Calculated properties

Calculations on La<sub>2</sub>CoN<sub>3</sub> (Immm, no. 71) with r²SCAN yield an on-site magnetic moment m_Co of 1.53 Bohr magnetons.
With HSE, we obtain for TlAg<sub>2</sub>MnCl<sub>6</sub> (P1, no. 1) a maximum absolute local magnetic moment on Mn (atomic-sphere integration) of 4.48 Bohr magnetons, a maximum absolute local magnetic moment on Ag (atomic-sphere integration) of 0.27 Bohr magnetons and a maximum absolute local magnetic moment on Cl (atomic-sphere integration) of 0.15 Bohr magnetons.
Calculations on LaRhGa (Pnma, no. 62) with r²SCAN yield a wavelength of the reflectance dip of 720 nm and a reflectance at the dip of 49 %.
Calculations on Nb<sub>5</sub>Mo<sub>4</sub> (I4/mmm, no. 139) with r²SCAN yield a mean Bader effective charge Q<sub>B</sub> of Nb of 0.38 e and a mean Bader effective charge Q<sub>B</sub> of Mo of -0.48 e.
With r2SCAN+U shifted to the HSE06 gap, we obtain for Na<sub>3</sub>NiIn<sub>2</sub>O<sub>6</sub> (C2/m, no. 12) a computed absorption edge offset above E<sub>g</sub> of 0.09 eV, a lowest photon energy with direct absorption coefficient α<sub>dir</sub> ≥ 10 μm⁻¹ of 2.87 eV, an α<sub>dir</sub>(589 nm) of 0.00 per μm and an ideal solar cell efficiency for a 0.5 μm thick absorber with direct absorption only of 9.7 %.
Calculations on TiTa<sub>4</sub>Fe<sub>5</sub> (P4/mmm, no. 123) with r²SCAN yield a ρλ product along the least favorable axis of 12.0 ×10⁻¹⁶ Ω m² and a current spin polarization of 56 %.
With r2SCAN+rVV10, we obtain for Fr<sub>2</sub>InCl<sub>4</sub> (I4/mmm, no. 139) a formation energy from the elements of -1.86 eV atom⁻¹.
Calculations on ScPd<sub>2</sub> (Pnma, no. 62) with r²SCAN yield a reflectance (λ = 450 nm) of 44 %, a reflectance (λ = 550 nm) of 47 %, a reflectance (λ = 633 nm) of 49 % and a reflectance (λ = 650 nm) of 49 %.
Calculations on Y<sub>4</sub>Ni<sub>3</sub>Cu (Pmm2, no. 25) with r²SCAN yield a mean Bader effective charge Q<sub>B</sub> of Y of 1.49 e, a mean Bader effective charge Q<sub>B</sub> of Ni of -1.53 e and a mean Bader effective charge Q<sub>B</sub> of Cu of -1.37 e.
Calculations on Li2SmSbSe4 (P2/m) with HSE (remark: 4f levels left out) yield a computed E<sub>g</sub>^dir of 2.08 eV, a computed band gap with SOC of 1.47 eV and a computed smallest direct gap including spin–orbit coupling (SOC) of 2.01 eV.
With r²SCAN, we obtain for La<sub>3</sub>Ir<sub>2</sub>Pt<sub>2</sub>Si<sub>4</sub> (Immm, no. 71) a formation energy from the elements of -1.21 eV atom⁻¹.
Calculations on Hg<sub>2</sub>As<sub>3</sub>Br (C2/c, no. 15) with r2SCAN+rVV10 yield an atomic volume of 25.4 A^3/atom.
With r²SCAN, we obtain for Zn<sub>5</sub>Ga<sub>2</sub>Al<sub>12</sub> (Immm, no. 71) a colour parameter L* of 93, an a* (CIELAB colour) of -2, a CIELAB b* of -3 and a chroma in the CIE L*a*b* colour space of 3.
Calculations on Mn<sub>4</sub>SiO<sub>7</sub> (P6<sub>3</sub>, no. 173) with r2SCAN+U yield a formation energy from the elements of -2.29 eV atom⁻¹.
Calculations on Ca<sub>3</sub>LaIn<sub>4</sub> (R-3m, no. 166) with r²SCAN (remark: metallic, and in good metals electrons carry most of the heat) yield a Pugh ratio (K/G) of 1.97, a longitudinal sound velocity v<sub>L</sub> of 3.69 km s⁻¹, a v<sub>t</sub> of 2.03 km s⁻¹, an average sound velocity of 2.26 km s⁻¹, a Debye temperature of 219 K and a κ<sub>min</sub> of 0.46 W/(m K).
Calculations on BaRhIn (P2<sub>1</sub>3, no. 198) with r²SCAN yield a real part of the dielectric function at 633 nm of -3.5 and an ε<sub>2</sub> at 633 nm of 15.
Calculations on Ba2Pt3AuSi4 (P-4m2) with r²SCAN yield a Ba-site V<sub>zz</sub> of 2.55 ×10²¹ V/m², an electric field gradient asymmetry η at the barium nucleus of 0.31, a magnitude of the Ba quadrupole coupling constant of 14.5 MHz and a highest Ba NQR frequency of 7.38 MHz.
Calculations on AgScS<sub>2</sub> (R-3m, no. 166) with r2SCAN + SOC yield a VB spin splitting of 0.00 meV, an α (VB spin splitting) of 0.00 eV Å, a spin-splitting energy ΔE (CB) of 0.00 meV and a spin-splitting parameter α of the conduction band of 0.00 eV Å.
With r²SCAN, we obtain for Ti5SnN (Immm) a DOS at the Fermi level (SOC included) of 0.51 per eV per atom.
With r2SCAN+rVV10, we obtain for the 121Sb Mössbauer parameters of Ba<sub>2</sub>LaIn<sub>2</sub>Sb<sub>4</sub> (C2/m, no. 12) a site-averaged isomer shift δ<sub>IS</sub> (rel. to InSb) of 0.23 mm/s.
Calculations on C<sub>18</sub>H<sub>30</sub>Ni<sub>2</sub>O<sub>24</sub>Zn (C2, no. 5) with r2SCAN+U+rVV10 yield a convex hull distance ΔE<sub>hull</sub> of 85 meV atom⁻¹ and a volumetric mass density of 2.07 g/cm3.
With r²SCAN, we obtain for CsAgF2 (Cmcm) a DOS effective mass m<sub>d</sub>* of the conduction band of 0.57 m_e, an effective density of states in the conduction band at 300 K of 1.1e+19 cm⁻³, an energy of the next conduction band above the lowest one of 2.40 eV, an effective mass (holes) of 2.7 m_e, a DOS effective mass m*<sub>DOS</sub> (holes) of 8.6 m_e and an effective density of states in the valence band at 300 K of 6.4e+20 cm⁻³.
With r²SCAN, we obtain for CuSbS<sub>2</sub> (C2/c, no. 15) an effective electron mass in the b direction of 0.54 m_e, an electron m* at 2° relative to the c axis of 0.65 m_e and an electron effective mass at 2° from the normal to the bc plane of 2.2 m_e.
With r2SCAN+U, we obtain for La2MnTiO6 (P21/c) a valence-band separation E<sub>v1</sub> − E<sub>v2</sub> within the VBM spin channel of 0.00 eV.